Relaxed structures from a DFT study of Al on Si's site next to interstitial H in Si3N4 (P63/m)

They can include metastable forms and reference structures, such as a clean host or a free molecule. Learned potentials proposed many of the starting structures, and made any amorphous part.

A periodic cell (AlHN96Si71, charge -2), relaxed in HSE06:
169
Lattice="0 -13.173 0 11.4082 -6.5865 0 -3.8027 6.5865 11.6245" pbc="T T T"
N 8.602 -15.349 0.724
Si 5.284 -14.689 0.724
Si 10.01 -14.343 0.724
N 5.217 -12.951 0.726
N 8.967 -11.214 0.725
N 1.428 -11.125 0.726
Si -0.2 -10.512 0.726
Si 7.374 -10.49 0.726
N -0.012 -8.787 0.726
N 7.529 -8.813 0.727
N 4.778 -8.725 0.728
Si 1.583 -8.124 0.728
Al 9.233 -8.128 0.725
Si 6.223 -7.748 0.728
N 1.419 -6.401 0.727
N 8.984 -6.309 0.725
N 5.144 -4.573 0.727
Si 3.531 -3.818 0.726
N 1.076 -2.456 0.726
N 3.689 -2.119 0.724
Si 2.039 -0.979 0.725
H 0.7 -0.22 0.724
N 10.393 -17.574 2.184
Si 7.78 -15.837 2.172
N 6.197 -15.133 2.164
N 9.975 -13.395 2.174
N 2.467 -13.34 2.25
Si 5.176 -12.021 2.18
Si 9.802 -11.666 2.178
Si 2.224 -11.636 2.195
N 3.813 -10.958 2.194
N 6.583 -11.012 2.189
Si 4.009 -9.247 2.181
N 2.416 -8.56 2.191
N 6.177 -6.779 2.179
Si 1.391 -5.454 2.181
Si 8.975 -5.42 2.163
Si 5.991 -5.051 2.169
N -0.008 -4.459 2.213
N 2.787 -4.433 2.191
N 7.584 -4.374 2.197
Si 0.217 -2.745 2.196
N 10.09 -8.613 2.272
N 8.607 -15.344 3.625
Si 5.39 -14.693 3.626
Si 10.013 -14.332 3.626
N 5.218 -12.967 3.641
N 1.379 -11.174 3.647
N 8.965 -11.221 3.636
Si -0.213 -10.496 3.633
Si 7.392 -10.49 3.627
N -0.01 -8.779 3.64
N 7.616 -8.776 3.647
N 4.824 -8.75 3.635
Si 1.585 -8.115 3.641
Si 9.228 -8.112 3.633
Si 6.237 -7.733 3.625
N 1.417 -6.394 3.644
N 9.01 -6.378 3.629
N 5.171 -4.618 3.64
Si 3.585 -3.916 3.633
N 1.062 -2.215 3.644
Si 2.443 -1.159 3.635
N 3.813 -2.207 3.659
Si 5.185 -12.016 5.085
Si 2.211 -11.656 5.089
N 3.803 -10.976 5.088
N 6.582 -10.988 5.087
Si 4.018 -9.261 5.083
N 2.43 -8.561 5.091
N -1.411 -6.794 5.079
N 6.198 -6.79 5.088
Si 1.379 -5.434 5.087
Si 8.983 -5.437 5.077
Si -1.594 -5.067 5.08
Si 6.012 -5.066 5.083
N -0.002 -4.393 5.095
N 2.784 -4.421 5.094
N 7.604 -4.392 5.09
Si 0.223 -2.673 5.085
Si 7.813 -2.678 5.081
N -1.361 -1.962 5.109
N 6.233 -1.967 5.079
N 2.391 -0.207 5.1
N -1.021 2.173 5.086
N 8.63 -15.356 6.528
N 5.213 -12.965 6.537
N 1.375 -11.204 6.542
N 8.977 -11.206 6.534
Si -0.212 -10.502 6.538
Si 7.394 -10.496 6.537
N 0.001 -8.785 6.53
N 4.824 -8.76 6.539
N 7.609 -8.781 6.544
Si 1.591 -8.11 6.541
Si 9.203 -8.106 6.544
Si -1.381 -7.744 6.53
Si 6.229 -7.74 6.537
N 1.408 -6.385 6.54
N 9.009 -6.382 6.537
N 5.175 -4.618 6.539
Si 3.591 -3.909 6.54
N 1.026 -2.18 6.548
N 3.807 -2.194 6.54
Si 5.399 -1.518 6.53
Si 2.425 -1.154 6.547
Si 5.182 -12.022 7.998
N 3.802 -10.977 7.983
N 6.583 -10.994 7.988
Si 4.011 -9.263 7.991
N 2.43 -8.556 7.99
N -1.412 -6.795 7.975
N 6.194 -6.793 7.991
Si 1.382 -5.432 7.992
Si -1.593 -5.07 7.988
Si 6.011 -5.065 7.993
N 0 -4.393 7.989
N 2.78 -4.405 7.99
N 7.603 -4.391 7.984
Si 0.216 -2.676 7.998
Si 7.827 -2.672 7.992
N -1.372 -1.974 7.995
N 6.244 -1.961 7.965
N 2.397 -0.204 7.997
Si -2.426 1.153 7.99
Si 2.21 1.52 7.997
N -1.019 2.164 7.984
Si 7.392 -10.494 9.442
N 0.01 -8.795 9.413
N 4.803 -8.755 9.445
N 7.595 -8.777 9.436
Si 1.587 -8.108 9.446
Si -1.36 -7.746 9.441
Si 6.211 -7.743 9.445
N 1.416 -6.382 9.435
N -2.425 -4.588 9.429
N 5.163 -4.635 9.438
Si 3.589 -3.904 9.449
N 1.022 -2.166 9.447
N 3.813 -2.19 9.433
Si -2.218 -1.527 9.441
Si 5.426 -1.525 9.442
N -2.387 0.194 9.434
N 5.209 0.21 9.445
N 1.369 1.969 9.439
Si -0.218 2.669 9.444
N -2.74 4.371 9.433
Si 2.434 -1.147 9.457
N -1.335 -6.753 10.826
N 6.287 -2.026 10.804
Si 5.173 -12.007 10.912
N 3.782 -10.96 10.877
N 6.591 -10.987 10.891
Si 3.977 -9.25 10.9
N 2.395 -8.547 10.908
N 6.172 -6.808 10.898
Si 1.374 -5.435 10.896
Si -1.578 -5.05 10.881
Si 5.999 -5.079 10.896
N 7.597 -4.458 10.865
N 0.01 -4.372 10.883
N 2.781 -4.426 10.888
Si 0.207 -2.661 10.9
Si 7.823 -2.745 10.881
N -1.386 -1.973 10.891
N 2.374 -0.192 10.903
Si -2.412 1.133 10.897
Si 2.189 1.536 10.91
N -1.016 2.153 10.886
